Calculated properties

Compound	System	Method	Remark	Vertical level above valence band of amorphous Al2O3 (charge +1 to 0) [eV]	Relaxation energy after the vertical transition (charge +1 to 0) [eV]	Vertical level above valence band of amorphous Al2O3 (charge 0 to +1) [eV]	Relaxation energy after the vertical transition (charge 0 to +1) [eV]	Mass-weighted displacement ΔQ between the charge states (+1/0) [amu^½ Å]
oxygen vacancy near the a-Al2O3/a-SiO2 interface	3.2 Å from interface 2 in a-Al2O3, coordinated by 3 Al	HSE06	one site in one model; a metastable level; not converged with the cell's size; this method missed its lab check; includes rebonding	5.26	2.09	0.43	2.75	16.0